Simulation summary

surface reaction SiHI₂_ad → SiI₂_ad + H_ad on Si-terminated Mo₃Si(110) in the presence of 14.8 coadsorbed N per nm², 1.35 nm² of surface per periodic cell
functional: RPBE//rev-vdW-DF2
remark: the surface itself rearranges; the layer rearranges into a lower form than its reference; the layer has a lower arrangement that the search missed; counts from the reactant's rearranged layer; the top may be too high, as its layer is in a higher form than the reactant's; may include a further rebuilding of the surface; the top lies below the separated reactants or products
activation barrier from the adsorbed reactant: 0.33 eV

monoclinic hafnium dioxide (P2₁/c), Ba–Zr defect pair (BaHf–ZrHf), charge -2, atom: Zr with 7 O at 1.93 to 2.28 Å, part of the defect
functional: DFT-r2SCAN
Bader charge of Zr (ground state): 2.62 e